Calculations on Nb substituting for W in WMoS2Se2 [P-6m2] (1 in 4) with vdW-DF-cx (remark: doubtful: it includes the strain energy of another functional's geometry) yield a substitution energy of -0.85 eV.